melt-quenched amorphous InGaZnO4 (quench rate 3 K/ps), O atom (bonded to 2 In, 1 Ga and 1 Zn at 1.98 to 2.44 Å), melt-quench model no. 4, without defects by LAK on r²SCAN geometries (remark: such values missed their lab check; a learned potential made the glass) → quadrupole coupling C_Q of ¹⁷O 2.39 MHz
amorphous In2O3 (a-In2O3), O atom (bonded to 3 In; 3.58 Å from the defect) at an O vacancy (charge 0; the missing O was bonded to 4 In; nearest metals In at 1.8 Å, In at 2.2 Å, In at 2.9 Å, In at 3.0 Å and In at 3.1 Å) by HSE06 on r²SCAN geometries (remark: such values missed their lab check; a learned potential made the glass; it may ionize in a larger cell; includes a lasting rearrangement of the glass; the sign means little, as η is near 1) → quadrupole coupling C_Q of ¹⁷O 3.40 MHz
amorphous 3:1:2 indium-gallium-zinc oxide, O atom (bonded to 2 In and 1 Ga; 2.89 Å from the defect) at an O vacancy (charge +2; the missing O was bonded to 3 In and 1 Ga; nearest metals Ga at 2.2 Å, In at 2.3 Å, In at 2.4 Å, In at 2.5 Å and Zn at 3.2 Å) by LAK on r²SCAN geometries (remark: such values missed their lab check; a learned potential made the glass) → quadrupole coupling C_Q of ¹⁷O 3.52 MHz
amorphous 1:2:1 indium-gallium-zinc oxide, O atom (bonded to 2 In and 1 Ga; 3.70 Å from the defect) at an O vacancy holding two H (charge 0; as two H on metals; the missing O was bonded to 1 Ga and 3 Zn; nearest metals Zn at 1.7 Å, Zn at 1.9 Å, Zn at 1.9 Å, Ga at 2.4 Å and In at 3.5 Å) by DFT (r2SCAN) (remark: such values missed their lab check; a learned potential made the glass; includes a lasting rearrangement of the glass) → quadrupole coupling C_Q of ¹⁷O 5.56 MHz, field-gradient asymmetry η 0.69
amorphous In-Ga-Zn oxide (In:Ga:Zn = 3:1:1), O atom (bonded to 3 In; 2.94 Å from the defect) at an O vacancy (charge +2; the missing O was bonded to 3 In; nearest metals In at 2.2 Å, In at 2.2 Å, In at 2.7 Å, In at 3.4 Å and In at 3.6 Å) by HSE06 on r²SCAN geometries (remark: such values missed their lab check; a learned potential made the glass; includes a lasting rearrangement of the glass) → quadrupole coupling C_Q of ¹⁷O 3.85 MHz